DFT-HSE06 run on SiC in P3m1, +2% (11-20) biaxial strain, out-of-plane dimension fixed finished: electron effective mass = 0.35 m_0; vs expt.: unstrained SiC (α, wurtzite, P63mc): electron mass = 0.6 m_e
DFT-PBEsol run on Pb3Cd2Se5 in R-3m, +2% axial strain along [11-20] at fixed cross-section (remark: doubtful: the gap is so narrow that the bands may be inverted) finished: electron effective mass = 0.17 m_0